DFT results

## Hg2TeS (R-3m)
PBE results
density of states at the Fermi level: 0.549 states/eV per atom

## SnSi11 (Cm)
WC results
remark: doubtful: it includes the strain energy of another functional's geometry
heat of formation: 0.05 eV atom⁻¹

## rock-salt ScSb (Fm-3m)
PBEsol results
bulk modulus B_0: 72 GPa
experiment: bulk modulus = 58 GPa

## SrMg2CO (P3m1), ε_biax = -0.8% in the (10-10) plane
SCAN results
calculated band gap: 0.00 eV

## RhCuAl4 (P4/mmm)
PBEsol results
electronic DOS in a window of about ±0.2 eV centered on the Fermi energy: 0.465 states/eV per atom

## Sr2HfTaO6 (C2/m)
vdW-DF-C09 results
electronic DOS in a window of about ±0.2 eV centered on the Fermi energy: 0.207 states/eV per atom

## zinc-blende GaBi (F-43m), at 1 GPa
PBE results
length of lattice vector a: 6.396 Å
ρ_calc: 7.075 g/cm³
⟨d_NN⟩: 2.770 Å
shortest bond length from Bi to its first coordination sphere: 2.770 Å
longest center-to-vertex distance in the Bi coordination polyhedron: 2.770 Å
volume strain ε_V: -2.590 %

## ZrTiGe2 (Amm2), +1.5% [100] uniaxial strain, lateral dimensions fixed
PBE results
electronic DOS in a window of about ±0.2 eV centered on the Fermi energy: 0.485 states/eV per atom
E_strain: 1.836 meV per atom
uniaxial stress (tension positive): 2.678 GPa

## CdZn2Sb2 (P-42m)
PBEsol results
ρ_calc: 6.200 g/cm³
⟨d_NN⟩: 2.737 Å
length of lattice vector a: 6.324 Å
lattice parameter c: 6.519 Å
average Sb-site bond length (6 nearest neighbors): 2.771 Å

## BaAl2HfO6 (Imm2)
AM05 results
directionally averaged hole effective mass (harmonic mean): 1.305 m_e

## FeCr2S2Se2 (C2/m)
MACE-MPA-0 (machine-learned potential) results
remark: without LO-TO splitting
highest optical phonon frequency at Γ: 266 cm-1

## Ga2PAs (P-4m2), keeping the In2PAs lattice
PET-OMat-S (machine-learned potential) results
bulk modulus B_0: 17 GPa